[HSE06] Ca₂MnO₃Cl (space group P4/nmm, #129): calculated smallest valence-to-conduction band separation at the same k-point = 2.99 eV
[GW (G0W0 from r²SCAN)] ZnGa₃ON₃ (space group P1, #1): calculated smallest valence-to-conduction band separation at the same k-point = 2.92 eV, QP weight at the VBM = 0.78, quasiparticle renormalization factor Z at the CBM = 0.82, calculated band gap with SOC = 2.92 eV, calculated smallest same-k valence-to-conduction gap with SOC = 2.92 eV
[HSE06] silver bismuth sulphide (AgBiS₂) (space group I4₁/amd, #141): calculated smallest valence-to-conduction band separation at the same k-point = 0.87 eV, calculated band gap with SOC = 0.00 eV [experiment: AgBiS2 (phase not stated): band gap 0.9 eV (reflectivity)]
[HSE06] GdTbCl₆ (space group C2, #5) (remark: 4f levels left out): calculated smallest valence-to-conduction band separation at the same k-point = 5.90 eV
[HSE06] LiTlO (space group Pmmn): calculated smallest valence-to-conduction band separation at the same k-point = 1.60 eV, calculated band gap with SOC = 1.16 eV, calculated smallest same-k valence-to-conduction gap with SOC = 1.57 eV
[r²SCAN+rVV10] CaInPuBr6 (space group P-31c): calculated smallest valence-to-conduction band separation at the same k-point = 1.08 eV, calculated band gap with SOC = 0.90 eV
[HSE06] TlEr₂Cu₃S₅ (space group Cmcm, #63) (remark: 4f levels left out): calculated smallest valence-to-conduction band separation at the same k-point = 2.61 eV, calculated band gap with SOC = 2.21 eV, calculated smallest same-k valence-to-conduction gap with SOC = 2.59 eV
[r²SCAN+U] EuUO₃ (space group Pnma, #62): calculated smallest valence-to-conduction band separation at the same k-point = 0.42 eV, calculated band gap with SOC = 0.15 eV
[HSE06] Li₂ScTiS₄ (space group P2/m, #10): calculated smallest valence-to-conduction band separation at the same k-point = 1.68 eV
[HSE06] BaZnF4 (space group I41/a): calculated smallest valence-to-conduction band separation at the same k-point = 7.54 eV, calculated band gap with SOC = 7.54 eV
[HSE06] Cd₂OS (space group Cm, #8): calculated smallest valence-to-conduction band separation at the same k-point = 1.19 eV, calculated band gap with SOC = 1.19 eV
[HSE06] Ag3PSe4 (space group P-43n): calculated smallest valence-to-conduction band separation at the same k-point = 0.95 eV, calculated band gap with SOC = 0.90 eV